{"formula": "CsNiO2", "sg": "I-42d", "xc": "HSE06", "cell volume per atom [Å^3/atom]": 18}
{"formula": "WIrSe5", "sg": "P21/m, monoclinic", "xc": "r²SCAN+rVV10", "density [g cm⁻³]": 8.63, "decomposition energy (negative if stable) [meV atom⁻¹]": 169, "cohesive energy Ec [eV/atom]": 4.50, "DOS at the Fermi level [per eV per atom]": 0.39}
{"formula": "Co8Mn", "sg": "I4/mmm, tetragonal", "case": "(211) surface", "xc": "r2SCAN", "surface energy σ [J m-2]": 2.6}
{"formula": "Mg2TeSe", "sg": "P-4m2, tetragonal", "xc": "HSE06", "theoretical energy gap [eV]": 2.8}
{"formula": "thorium diselenide", "sg": "P-62m, hexagonal", "case": "(10-10) surface", "xc": "r2SCAN", "surface energy σ [J m-2]": 0.4}
{"formula": "Mn2BaN2", "sg": "Pnma, orthorhombic", "xc": "HSE06", "theoretical smallest direct band-gap energy Eg,dir [eV]": 1.36}
{"formula": "Ta6PdC5", "sg": "P63/mmc", "xc": "r2SCAN", "formation energy per atom [eV/atom]": -0.6}
{"formula": "Cu2La2O5", "sg": "Pbam, orthorhombic", "xc": "r²SCAN+U", "shear modulus [GPa]": 51, "tensile modulus [GPa]": 138}